* C, sheet, -1.2% biaxial strain in its plane: PBE (remark: doubtful) work function 4.14 eV
* HfTiGeSi3 in C2: PET-OMat-S (machine-learned potential) volume per atom 15.7 Å³ per atom
* chromium fluoride (CrF2) in No. 14, ε_[100] = +0.75%, uniaxial: PBE largest local magnetic moment (spin contribution) 4.060 μ_B; vs observed: unstrained CrF2 (distorted rutile, P21/c): ordered moment 4 μB (for Cr)
* CSi5N8 in No. 216: GFN1-xTB (tight binding) lowest optical phonon frequency at Γ (imaginary shown as negative) 299.3 cm-1
* hafnium zirconium nitride (HfZr5N6) in No. 187, +2% (10-10) biaxial strain: LDA calculated bandgap 0.00 eV
* calcium tin oxide (Ca2SnO4) in No. 55, ε_[001] = -1%, uniaxial: vdW-DF-cx calculated bandgap 2.77 eV; vs observed: unstrained Ca2SnO4 (Pbam): band gap 5.05 eV
* aluminum indium nitride (Al5InN6) in No. 157, -1.5% (0001) biaxial strain: PBE calculated bandgap 2.97 eV
* titanium platinum silicide (TiPtSi) in No. 62: SevenNet-l3i5 (machine-learned potential) volume per atom 15.0 Å³ per atom
* wurtzite InN in P63mc: PBEsol lowest optical phonon frequency at Γ (imaginary shown as negative) 83.89 cm-1
* ordered GaTe0.5Se0.5 in No. 160: PET-OMat-S+D3(BJ) (machine-learned potential) volume per atom 27.0 Å³ per atom
* indium gallium aluminum phosphide (In3Ga2AlP6) in No. 8, ε_[100] = +1%, uniaxial: r²SCAN+D3(BJ) calculated bandgap 1.36 eV
* intermetallic Lu4IrAuAg2 in No. 166, ε_[0001] = -1.2%, uniaxial: LDA electronic DOS in a window of about ±0.2 eV centered on the Fermi energy 0.566 states/eV per atom
* ScBiMn2O6 in R3: r2SCAN net magnetization 0.80 μB per atom
* Sn2GeSiO8 in Cmm2: PBEsol directional harmonic mean hole mass ⟨1/mh*⟩⁻¹ 1.480 m₀, VRH shear modulus G 116.7 GPa, Hill Young's modulus EH 297.0 GPa
* yttrium aluminum nitride (YAlN2) in No. 156: MACE-MPA-0 (machine-learned potential) VRH shear modulus G 24.93 GPa, Hill Young's modulus EH 70.26 GPa, C11 183.6 GPa, C12 91.13 GPa, C13 105.2 GPa, C33 196.5 GPa
* hafnium zirconium sulfide (Hf2ZrS6) in No. 12, +3% (001) biaxial strain: PET-OMat-S+D3(BJ) (machine-learned potential) strain energy 18.84 meV per atom, mean in-plane normal stress in the tension-positive convention 4.487 GPa
* ScPb2SbO6 in Fm-3m, -1% biaxial strain in the (111) plane: SevenNet-l3i5 (machine-learned potential) (remark: doubtful: the cells may differ in a second way, such as a distortion that only some of them made, so their differences needn't come from the stated change) volume per atom 13.6 Å³ per atom
* strontium titanium iron oxide (Sr2TiFeO6) in No. 225, ε_[110] = +1.5%, uniaxial: r2SCAN mass density 5.441 g/cm3, nearest-neighbor distance averaged over all atoms 2.062 Å, shortest O–X distance (X in the first shell) 1.870 Å, first-shell O bond distance (max.) 1.962 Å, mean transverse normal strain -0.360 %
* Ge2CO6 in No. 21: PBE calculated smallest direct gap 3.111 eV
* copper cobalt sulfide (CuCoS2) in No. 187: PBE+D3(BJ) E_form -0.19 eV atom⁻¹
* copper nickel oxide (Cu3NiO3) in No. 167: PBE+U a 9.678 Å, c-axis length 13.06 Å
* ordered Sc0.5In0.25Al0.25N in No. 123: PBEsol a 3.144 Å, c-axis length 8.895 Å, mass density 5.435 g/cm3, nearest-neighbor distance averaged over all atoms 2.104 Å, shortest In–X distance (X in the first shell) 2.223 Å, first-shell In bond distance (max.) 2.420 Å
* wurtzite AlN in P63mc: HSE06 calculated bandgap 5.40 eV; vs observed: band gap 6.2 eV (2H, 300 K)
* TeI, two-dimensional (2D) nanosheet, ε_biax = -1.5% in plane: WC VBM depth below vacuum 5.32 eV